When orthorhombic BaZnS₂ (space group Pnma, orthorhombic) is calculated with perturbation theory (r2SCAN), the electronic permittivity, as AMSET was given it is 5.3.
When tetragonal Au₄GeO₄ (space group P4₂/n, tetragonal) is calculated with hybrid DFT (HSE06), the calculated least direct gap is 1.58 eV.
When orthorhombic Ti₂NbSn (space group Cmcm, orthorhombic) is calculated with DFT (r2SCAN), the ratio of the second-greatest to the greatest of the three principal plasma energies is 0.99, the share of sunlight that a flat surface absorbs is 44 %, the transmittance of daylight through a film 10 nm thick is 21 %, the plasmonic quality −ε1/ε2 at 633 nm is 0.00, the reflectance at 633 nm is 53 % and the contrast of the reflectance between polarisations at 633 nm is 5 points.
When trigonal GdTiTaO₆ (space group P312, trigonal) is calculated with Slack's formula on r2SCAN's elastic constants, the lattice thermal conductivity at 300 K by Slack's formula is 8.7 W/(m K).
We ran r2SCAN+rVV10 on Cd2SeS (space group Pna21) and found that its shear modulus is 15 GPa and its Young's modulus is 41 GPa.
When BaMgSi (space group P4/nmm) is calculated with Meep, on r2SCAN, the wire-grid extinction ratio at 365 nm is 34.0 dB and the wire-grid transmittance at 365 nm is 66 %.
When chalcopyrite CuAlS2 (space group I-42d) is calculated with Boltzmann equation in r2SCAN, the share of the lattice thermal conductivity that is tunnelling between modes at 300 K by the Boltzmann equation in r2SCAN is 1.81 %, the ratio of the best direction's lattice thermal conductivity to the worst's at 300 K by the Boltzmann equation in r2SCAN is 1.03, the lattice thermal conductivity in its worst direction at 300 K by the Boltzmann equation in r2SCAN is 6.90 W/(m K), the mean width of the phonons, as a share of their frequency, at 300 K by the Boltzmann equation in r2SCAN is 2.39 % and the mean lattice thermal conductivity at 300 K by the Boltzmann equation in r2SCAN is 7.05 W/(m K).
We ran vdW-DF3-opt2 on monoclinic TiSe₃ (space group P2₁/m, monoclinic) and found that its net moment is 0.00 μB per atom.